DFT results

K3Ac(BO3)2 (P-3m1) was studied in r2SCAN, where its conduction-band density-of-states effective mass equals 0.52 mₑ, its effective density of states in the conduction band at 300 K equals 9.5e+18 cm⁻³, its E_CB2 − E_CB1 equals 2.37 eV, its hole effective mass mh* equals 2.7 mₑ, its hole density-of-states effective mass equals 3.9 mₑ and its effective density of states for holes at T = 300 K equals 1.9e+20 cm⁻³.

Within r2SCAN, monoclinic Ni3Ir2B2 (C2/m) is found to have an average Bader volume of Ni of 9.3 Å³, an average Bader volume of Ir of 15.2 Å³ and an average Bader volume of B of 6.5 Å³.

Within r2SCAN, tetragonal Ca2AgAu2 (P4/mbm) is found to have a N(EF) with SOC of 0.33 per eV per atom.

Within r²SCAN+rVV10, tetragonal BaIn2As (P4mm) is found to have a ρλ along the worst axis of 352 ×10⁻¹⁶ Ω m².

orthorhombic La2Zn5In3 (Ibam) was studied in r2SCAN, where its D(EF) equals 0.30 per eV per atom.

Within r2SCAN, TiMnPt6 (P4/mmm) is found to have a ρλ along the worst axis of 13.0 ×10⁻¹⁶ Ω m² and a transport spin polarisation of 4 %.

Within r²SCAN shifted to the HSE06 gap, hambergite (Be2(BO3)(OH)) is found to have an index of refraction for a-polarized light (589 nm) of 1.61, a real part of the refractive index for E ∥ b at 589 nm of 1.55 and a nc(589 nm) of 1.58. As measured, it has a refractive index of 1.59 (hambergite, at 589 nm, mean refractive index).

orthorhombic cesium cyclopentadienide (Pnma) was studied in r²SCAN+rVV10, where its E(VB) − E(VB−1) equals 0.00 eV.

Within HSE06, monoclinic C13H12N4O4 (P2_1) is found to have a calculated energy band gap of 2.95 eV.

Within r2SCAN, cubic TiTaZn4 (F-43m) is found to have a maximum local spin magnetic moment μ_spin within a sphere of 0.82 μB.

rhombohedral Mg2Co3CrS8 (R-3m) was studied in r2SCAN, where its formation energy relative to the convex hull equals 74 meV per atom, its atomization energy per atom equals 4.07 eV atom⁻¹ and its density equals 3.69 g/cm^3.

Within r2SCAN, hexagonal LaPd2Ag3 (P6/mmm) is found to have a n(Ag 4d) per atom summed over filled states of 9.8 and an occupied Ag 4d band centre relative to EF of -5.00 eV.

Within r²SCAN shifted to the HSE06 gap, YCu7O12 (Im-3) is found to have a coefficient of direct absorption for 589 nm light of 10 per μm and a photovoltaic efficiency limit of a 0.5 μm film from direct optical transitions of 19.2 %.

tetragonal Sr2ZnGa3Al4 (P-4m2) was studied in r2SCAN, where its avg. Bader charge (Sr) equals 1.34 e, its avg. Bader charge (Zn) equals -0.83 e, its avg. Bader charge (Ga) equals -1.76 e and its avg. Bader charge (Al) equals 0.86 e.

orthorhombic Ag8TiS6 (Pmn2_1) was studied in r2SCAN, where its mh* along b equals 1.8 mₑ, its effective hole mass along the crystallographic c axis equals 2.4 mₑ and its effective mass of holes in the a direction equals 3.3 mₑ.

tetragonal LaCoGa6 (P4/mmm) was studied in r2SCAN, where its shortest Ga–Ga distance equals 2.43 Å, its first-neighbor distance r(Co–Ga) equals 2.47 Å and its first-neighbor distance r(La–Ga) equals 3.23 Å.

Within r²SCAN+rVV10, monoclinic Tl2UGeSe4 (P2/m) is found to have a conduction-band density-of-states effective mass of 4.7 mₑ, an effective density of states in the conduction band at 300 K of 2.6e+20 cm⁻³, an energy separation to the next conduction band of the same spin of 0.06 eV, a hole effective mass mh* of 1.6 mₑ, a hole density-of-states effective mass of 4.9 mₑ and an effective density of states for holes at T = 300 K of 2.7e+20 cm⁻³.

FeBr2 (C2/m) was studied in r²SCAN+U+rVV10, where its hole density-of-states effective mass equals 6.9 mₑ, its effective density of states for holes at T = 300 K equals 4.5e+20 cm⁻³ and its VB1–VB2 splitting in the spin channel of the VBM equals 0.02 eV.

tetragonal YZnSi (I4_1md) was studied in r2SCAN, where its avg. Bader charge (Y) equals 1.68 e, its avg. Bader charge (Zn) equals -0.60 e and its avg. Bader charge (Si) equals -1.09 e.

Within r2SCAN, tetragonal La2Cu2Al (P4/mbm) is found to have an enthalpy of formation of -0.26 eV atom⁻¹.

tetragonal Th2RuPt3Si4 (P-4m2) was studied in r2SCAN, where its calculated Eg (with SOC) equals 0.00 eV.

triclinic Li7MoO6 (P1) was studied in r²SCAN+U shifted to the HSE06 gap, where its 589 nm refractive index along an indicatrix axis inclined at 38° to b equals 1.99, its n (λ = 589 nm, E at 31° to a) equals 2.05 and its n (λ = 589 nm, E at 12° to c) equals 2.11.

orthorhombic CuNiF5 (Immm) was studied in r²SCAN+U, where its VB1–VB2 splitting in the spin channel of the VBM equals 0.02 eV.

trigonal Hf3NbSn2C2 (P3m1) was studied in r2SCAN (remark: metallic, and in good metals electrons carry most of the heat), where its ratio of bulk modulus to shear modulus equals 1.75, its speed of longitudinal sound waves equals 5.00 km s⁻¹, its transverse wave speed cT equals 2.84 km s⁻¹, its mean acoustic wave velocity equals 3.16 km s⁻¹, its TD equals 367 K and its κL,min equals 0.90 W m⁻¹ K⁻¹.